DFT results

AsTe2 in C2/m, Cl_{Te} defect (3-fold site), 1 in 24 | optPBE-vdW | ΔE_sub -1.15 eV
BaCuSnSb(100) surface in Cmcm, 11.8 Å film | DFT-r2SCAN | mean NN distance 2.854 Å | height difference between the highest and lowest nuclei in the film 10.11 Å | shortest interatomic distance d_min 2.590 Å
LiO2(001) surface in Pbca, 3.7 Å film | PBEsol+D3(BJ) | ionization potential (IP) 5.85 eV
TiPd4Al3 in R-3m | DFT-r2SCAN | mean density of states in a window of roughly ±0.4 eV centred on E_F 0.487 states/eV per atom